NH2NH adsorbed on Ir(111) precovered with 11.6 F per nm², 1.03 nm² cell
functional: optB88-vdW//rev-vdW-DF2
remark: the same calculation in rev-vdW-DF2 missed its lab check on clean surfaces
formation energy referenced to gas-phase NH₃ and H₂: -1.25 eV
E_ads − E_ads(clean surface), positive if weaker: -1.66 eV

otherwise H-covered Si(001)-2×1, reaction AsH2C(CH3)3(g) → AsHC(CH3)3* + H* (dissociative adsorption) at neighbouring atoms of two dimers in one row (bare Si and bare Si), 2.36 nm² cell
functional: r2SCAN+rVV10
remark: not checked against measurements
adsorption energy before reaction, E(adsorbed) − E(separated): -1.19 eV
reaction energy from separated reactants to product: -2.82 eV

near-interface N_O defect in a-Al₂O₃/In₂O₃(001) (bixbyite), 2.5 Å into the bixbyite In2O3 from interface 1
functional: HISS
remark: one site in one model; the same calculation in HSE06 missed its lab check
ε(+3/0) relative to the valence band maximum of bixbyite In₂O₃: 2.07 eV
ε(0/-1) relative to the valence band maximum of bixbyite In₂O₃: 2.50 eV

wurtzite GaN doped with 33.3% La on the cation sites, (0001) film at +2% biaxial strain, one quasi-random Ga32La16N48 cell, single domain
functional: r2SCAN
remark: the same calculation in r2SCAN+rVV10 missed its lab check; functionals disagree widely
d33,eff of a clamped film along the film normal: 5.72 pm/V

gas-phase dissociation OPh → Ph + O, parent molecule: phenoxyl radical
functional: CCSD(T)//ωB97X-D3(BJ)
remark: not checked against measurements
bond strength (BDE, 0 K): 5.34 eV

Mo-site S at the symmetric tilt grain boundary with (114) boundary plane and [11̄0] tilt axis in C11b MoSi₂, one solute atom per 0.81 nm²
functional: r2SCAN
remark: not checked against measurements; the host has moments that may be an artifact; the fracture surfaces are metastable
solute-induced change in the work of separation per solute atom in the Rice-Wang model, lowest-energy site on either fracture surface (negative = embrittling): -4.50 eV
ΔW_sep per unit area with the solute on its preferred fracture surface, at the most stable site: -0.89 J m-2
solute segregation energy to the free surface of MoSi₂, substitutional bulk reference, most favourable site on either fracture surface (negative favours segregation): -6.86 eV

MgF₂(110), ligand transfer F* + Si(CH3)4 → CH3* + SiF(CH3)3, which hands CH3 to a top Mg atom (originally bonded to 5 F), 1.58 nm² cell
functional: r2SCAN+rVV10
remark: not checked against measurements
E_ads of the reactant prior to reaction (more negative = stronger binding): -0.93 eV
reaction energy before product desorption, relative to the separated reactants: 0.92 eV

gaseous GeCl2(CO), name: carbonyldichlorogermanium
functional: B2GP-PLYP-D3(BJ)//ωB97X-D3(BJ)
remark: not checked against measurements
vertical ionization potential: 10.04 eV
adiabatic ionization energy (AIE): 9.46 eV
vertical electron affinity: 0.50 eV
adiabatic electron affinity: 1.34 eV
anion VDE: 1.94 eV